First-principles data

Formula; Symmetry; Case; Theory; Remark; Result
Y4Zn3In; R-3m, #166; neutral Zn vacancy (V_{Zn}) (8-fold site), pure-element reservoirs, 32-atom supercell; DFT-r2SCAN; -; formation enthalpy 1.64 eV
HfSbTe; C2/m, #12; -; DFT-HSE06; -; DOS within ~0.4 eV of EF 0.178 states/eV per atom
RhAl3; P6_3/mmc, #194; -; DFT-r2SCAN; -; "cell parameter a 4.255 Å; c-axis lattice parameter 7.744 Å; density 5.028 g/cm3; mean NN distance 2.502 Å; min. internuclear distance 2.457 Å"
Cu3BiSe4; I-42m; W substituting for Bi, 1 in 4; GAM; doubtful: it includes the strain energy of another functional's geometry; substitution energy 1.07 eV
Ti3Ta4NbC4; P3m1, #156; substitutional Hf impurity at the Nb site (Hf_{Nb}), on 1 of 4 sublattice sites; DFT-PBEsol; -; DOS within ~0.4 eV of EF 0.694 states/eV per atom
Rb2MgHF3(100); Immm, #71; 4.0 Å thick layer; DFT-PBEsol; -; surface formation energy 0.31 J m-2
Zr2MoSi2; P4/mbm, #127; neutral Si vacancy (V_{Si}), pure-element reservoirs, 30-atom supercell; MS-PBEl; doubtful: it includes the strain energy of another functional's geometry; formation enthalpy 3.42 eV
ordered Sn0.125Ge0.875Se0.875Te0.125; Pmm2, #25; neutral Se vacancy (V_{Se}) (site 1 of 5), pure-element reservoirs, 32-atom supercell; DFT-PBEsol; doubtful: the cell's symmetry or starting geometry may have kept it from a lower structure; formation enthalpy 2.68 eV
MgCdHg6S8; P-42m; -; SG4; -; calculated E_LUMO − E_HOMO 0.130 eV
BaAg2SiSTe3; Cm, #8; substitutional Sb impurity at the Si site (Sb_{Si}), on 1 of 4 sublattice sites; DFT-PBEsol; -; substitution energy 1.23 eV
SrLaCoH6; F-43m; (110) surface, 7.7 Å film; rMS-RPBEl; doubtful; work function Φ 2.74 eV
Lu3TaO7; C222_1, #20; substitutional Pb impurity at the Lu site (Pb_{Lu}) (7-fold site), on 1 of 12 sublattice sites; DFT-r2SCAN; -; substitution energy 7.74 eV
V3PO7; R3m; (11-20) surface, 4.0 Å film; DFT-PBEsol; -; largest atomic spin magnetic moment 1.776 μB
CaFe2SiP; I4mm, #107; -; PET-OMat-S (machine-learned potential); -; E_form -0.67 eV/atom
CrN; I4/m; (101) surface, 8.5 Å film; DFT (LDA); -; total magnetic moment per atom 0.38 μB/atom
Mg3Ga; -; film with its surfaces parallel to the (111) planes, about 12 Å thick, with indium in place of the outermost gallium; HISS; doubtful; DOS within ~0.2 eV of EF 0.287 states/eV per atom
KSn2I5; Fmmm, #69; -; DFT-r2SCAN; doubtful: the cell's symmetry or starting geometry may have kept it from a lower structure; "cell parameter a 12.73 Å; b lattice parameter 12.74 Å"
Cu2GeTe3; Fdd2, #43; -; PBEsol+D3(BJ); -; DOS within ~0.4 eV of EF 0.269 states/eV per atom
Ta2W2S3Se5; P3m1; -; DFT (LDA); -; DOS within ~0.4 eV of EF 0.354 states/eV per atom
Ni3Ge(100); I4/mmm, #139; 7.2 Å thick layer; rev-vdW-DF2; -; work function Φ 5.02 eV
Ag2Cr2SnS6; C2/m; -; DFT-r2SCAN; -; min. internuclear distance 2.349 Å
Cu2CdGeSTe3; Cm, #8; substitutional Br impurity at the Te site (Br_{Te}) (site 1 of 2), on 1 of 12 sublattice sites; optB88-vdW; doubtful: it includes the strain energy of another functional's geometry; substitution energy -0.41 eV
Li3SrNb4O12; Im-3, #204; substitutional N impurity at the O site (N_{O}), on 1 of 24 sublattice sites; DFT-HSE06; -; DOS within ~0.4 eV of EF 0.099 states/eV per atom
Mg3IrO6; R-3; Os substituting for Ir (site 2 of 2), 1 in 4; r2SCAN+D3(BJ)-ATM; not the ground state; substitution energy -1.42 eV